Computed values

GaAs (gallium arsenide) (F-43m), ordered alloy with P substituting for 1 of 4 As atoms, neutral Ga4As3P cell of symmetry P-43m, in shear on (111) along [11-2], other stresses relaxed by r2SCAN → bond distance r_Ga–As (bond with the largest elongation, shear strain 0%) 2.446 angstrom, bond distance r_Ga–As (bond with the largest elongation, shear strain 1.4%) 2.446 angstrom, bond distance r_Ga–As (bond with the largest elongation, shear strain 3.5%) 2.447 angstrom, bond distance r_Ga–As (bond with the largest elongation, shear strain 7%) 2.453 angstrom, bond distance r_Ga–As (bond with the largest elongation, shear strain 10.5%) 2.461 angstrom, bond distance r_Ga–As (bond with the largest elongation, shear strain 14%) 2.472 angstrom